First-principles data

Q: What does PET-MAD-S 1.6+D3(BJ) (machine-learned potential) give for the (100) surface plane of barium trisulfide (BaS3) (space group Aea2) (slab thickness = 10.3 Å)?
A: The surface energy is 0.39 J/m².